Simulation summary

With PET-MAD (on structures that it relaxed, not DFT), we obtain for the tetragonal GdRu2P2 (001) surface in No. 139 an energy barrier for dissociating gaseous H2 on the surface from a machine learning force field (MLFF), with structures optimised by the same model of 0.14 eV and an activation energy for H2* dissociation (ML potential energies and geometries) of 0.30 eV.
Calculations on the hexagonal Mg2NiSi (0001) surface in No. 194 with PET-MAD, on structures that it relaxed and DFT didn't (remark: on (0001), nearest to Mg and Ni) yield an energy barrier for dissociating gaseous H2 on the surface from a machine learning force field (MLFF), with structures optimised by the same model of 0.77 eV, an E_TS for H2 dissociation (relaxed and evaluated with an ML potential) of 0.77 eV and a machine-learned force field (MLFF) energy of side-by-side H2 dissociation products at MLFF-optimized geometries of 0.06 eV.
Calculations on the trigonal AlB (0001) surface in No. 164 with PET-MAD (on structures that it relaxed, not DFT) yield an energy barrier for dissociating gaseous H2 on the surface from a machine learning force field (MLFF), with structures optimised by the same model of 0.91 eV.
With PET-MAD, on structures that it relaxed and DFT didn't, we obtain for the (0001) surface of CuGa in P6/mmm (remark: on the Ga side of (0001), nearest to Ga) an energy barrier for dissociating gaseous H2 on the surface from a machine learning force field (MLFF), with structures optimised by the same model of 0.71 eV, an E_TS for H2 dissociation (relaxed and evaluated with an ML potential) of 0.71 eV and a machine-learned force field (MLFF) energy of side-by-side H2 dissociation products at MLFF-optimized geometries of 0.27 eV.
With PET-MAD (on structures that it relaxed, not DFT), we obtain for the Ti2InN MAX phase (0001) surface an energy barrier for dissociating gaseous H2 on the surface from a machine learning force field (MLFF), with structures optimised by the same model of 0.00 eV.
Calculations on the (0001) surface of TiAuAl in P63/mmc with PET-MAD, on structures that it relaxed and DFT didn't (remark: on (0001), nearest to Au and Ti) yield an energy barrier for dissociating gaseous H2 on the surface from a machine learning force field (MLFF), with structures optimised by the same model of 0.16 eV, an activation energy for H2* dissociation (ML potential energies and geometries) of 0.51 eV and an E_TS for H2 dissociation (relaxed and evaluated with an ML potential) of 0.16 eV.
Calculations on the orthorhombic LaNiGeSi (131) surface in No. 63 with PET-MAD (on structures that it relaxed, not DFT) yield an energy barrier for dissociating gaseous H2 on the surface from a machine learning force field (MLFF), with structures optimised by the same model of 0.00 eV and an activation energy for H2* dissociation (ML potential energies and geometries) of 0.12 eV.
With PET-MAD, on structures that it relaxed and DFT didn't, we obtain for the cubic Mn3InC (100) surface in No. 221 (remark: on the Mn2C side of (100), with the saddle 0.56 eV below the gas) an energy barrier for dissociating gaseous H2 on the surface from a machine learning force field (MLFF), with structures optimised by the same model of 0.00 eV.
Calculations on the orthorhombic LaNiGaGe (131) surface in No. 63 with PET-MAD (on structures that it relaxed, not DFT) yield an energy barrier for dissociating gaseous H2 on the surface from a machine learning force field (MLFF), with structures optimised by the same model of 0.00 eV and an activation energy for H2* dissociation (ML potential energies and geometries) of 0.07 eV.
With PET-MAD, on structures that it relaxed and DFT didn't, we obtain for the (011) surface of Mg2NiBeSi2 in Pmn21 (remark: on the first side of (011), nearest to Ni) an energy barrier for dissociating gaseous H2 on the surface from a machine learning force field (MLFF), with structures optimised by the same model of 0.40 eV, an activation energy for H2* dissociation (ML potential energies and geometries) of 0.48 eV, an E_TS for H2 dissociation (relaxed and evaluated with an ML potential) of 0.40 eV and a machine-learned force field (MLFF) energy of side-by-side H2 dissociation products at MLFF-optimized geometries of -0.10 eV.
With PET-MAD (on structures that it relaxed, not DFT), we obtain for the tetragonal LaPd2Ge2 (103) surface in No. 139 an energy barrier for dissociating gaseous H2 on the surface from a machine learning force field (MLFF), with structures optimised by the same model of 0.17 eV and an activation energy for H2* dissociation (ML potential energies and geometries) of 0.23 eV.
With PET-MAD (on structures that it relaxed, not DFT), we obtain for the (101) surface of MoNi3Ge4 in Pm an energy barrier for dissociating gaseous H2 on the surface from a machine learning force field (MLFF), with structures optimised by the same model of 0.00 eV and an activation energy for H2* dissociation (ML potential energies and geometries) of 0.26 eV.
Calculations on the orthorhombic TiNbSi3Sb (100) surface in No. 63 with PET-MAD, on structures that it relaxed and DFT didn't (remark: on (100), with the saddle 0.35 eV below the gas) yield an energy barrier for dissociating gaseous H2 on the surface from a machine learning force field (MLFF), with structures optimised by the same model of 0.00 eV.
Calculations on the orthorhombic Tb3Ni4Cd2 (001) surface in No. 71 with PET-MAD, on structures that it relaxed and DFT didn't (remark: on (001), nearest to Cd) yield an energy barrier for dissociating gaseous H2 on the surface from a machine learning force field (MLFF), with structures optimised by the same model of 0.43 eV, an E_TS for H2 dissociation (relaxed and evaluated with an ML potential) of 0.43 eV and a machine-learned force field (MLFF) energy of side-by-side H2 dissociation products at MLFF-optimized geometries of -0.65 eV.
Calculations on the monoclinic Mg5Ni2Si4 (100) surface in No. 12 with PET-MAD (on structures that it relaxed, not DFT) yield an energy barrier for dissociating gaseous H2 on the surface from a machine learning force field (MLFF), with structures optimised by the same model of 0.28 eV.
Calculations on the orthorhombic La3Cu4Ge4 (114) surface in No. 71 with PET-MAD (on structures that it relaxed, not DFT) yield an energy barrier for dissociating gaseous H2 on the surface from a machine learning force field (MLFF), with structures optimised by the same model of 0.00 eV.